| Formula | Space group | System | Functional | Strain energy per atom [meV atom⁻¹] | Shear stress τ [GPa] |
|---|---|---|---|---|---|
| R-Nb$_{2}$O$_{5}$ | No. 12 | +3.6% shear strain between [010] and [001] | SevenNet-l3i5 (machine-learned potential) | 2.565 | 1.554 |